WC predicts that MgYAu2 (space group Amm2) (remark: doubtful: it relaxed to a cell whose proportions differ from the given one's by over 8%; without LO-TO splitting) has a top zone-centre optical mode of 213 cm⁻¹.
MACE-MPA-0 (machine-learned potential) predicts that Al<sub>5</sub>PAs<sub>4</sub> (space group Imm2, No. 44) (remark: without LO-TO splitting) has a top zone-centre optical mode of 402 cm⁻¹.
PET-OMAD-S (machine-learned potential) gives NbAl6 (space group C2/m) (remark: without LO-TO splitting) a top zone-centre optical mode of 346 cm⁻¹.
HSE06+D3(BJ) predicts that C<sub>8</sub>H<sub>6</sub>Se<sub>2</sub> (space group P2<sub>1</sub>/c, No. 14) (pressurized to 1.5 GPa) (remark: without LO-TO splitting) has a top zone-centre optical mode of 3276 cm⁻¹.
vdW-DF-cx predicts that LiNbCl<sub>6</sub> (space group R-3, No. 148) (remark: without LO-TO splitting) has a top zone-centre optical mode of 364 cm⁻¹.
EAM (force field) predicts that TiTa<sub>2</sub>Mo (space group Fm-3m, No. 225) (remark: without LO-TO splitting) has a top zone-centre optical mode of 249 cm⁻¹.
PBEsol gives Cs2LiNF6 (space group Fm-3m) (at 9 GPa) (remark: without LO-TO splitting) a top zone-centre optical mode of 477 cm⁻¹.
r2SCAN predicts that CsAgGeF<sub>6</sub> (space group P312, No. 149) (remark: without LO-TO splitting) has a top zone-centre optical mode of 601 cm⁻¹.
rVV10 gives C<sub>2</sub>N<sub>2</sub>O<sub>6</sub>S<sub>2</sub> (space group C2/c, No. 15) (pressurized to 3 GPa) (remark: without LO-TO splitting) a top zone-centre optical mode of 1638 cm⁻¹.
r2SCAN+D3(BJ) predicts that Zn2In2S2Se3 (space group P-3m1) (remark: without LO-TO splitting) has a top zone-centre optical mode of 381 cm⁻¹.
EAM (force field) predicts that PdCo4 (space group C2/m) (remark: without LO-TO splitting) has a top zone-centre optical mode of 276 cm⁻¹.
PBEsol gives Ga<sub>4</sub>AlBP<sub>6</sub> (space group P3m1, No. 156) (remark: without LO-TO splitting) a top zone-centre optical mode of 716 cm⁻¹.
PET-MAD-S 1.6 (machine-learned potential) gives AgSbF<sub>4</sub> (space group Pmn2<sub>1</sub>, No. 31) (remark: doubtful: it relaxed to a cell whose proportions differ from the given one's by over 8%; without LO-TO splitting) a top zone-centre optical mode of 529 cm⁻¹.
r2SCAN predicts that Sc<sub>5</sub>Co<sub>4</sub>Pb (space group P4/mmm, No. 123) (remark: doubtful; without LO-TO splitting) has a top zone-centre optical mode of 302 cm⁻¹.
PBEsol predicts that Al<sub>5</sub>P<sub>3</sub>As<sub>2</sub> (space group C2, No. 5) (remark: without LO-TO splitting) has a top zone-centre optical mode of 426 cm⁻¹.
PET-MAD-S 1.6 (machine-learned potential) gives BaSr2PdO5 (space group Immm) (remark: without LO-TO splitting) a top zone-centre optical mode of 617 cm⁻¹.